[r²SCAN] SmGaN in P4/nmm: bulk elastic modulus = 124 GPa
[r²SCAN+rVV10] Sc3TiRh4BiTe3 in P-43m: bulk elastic modulus = 128 GPa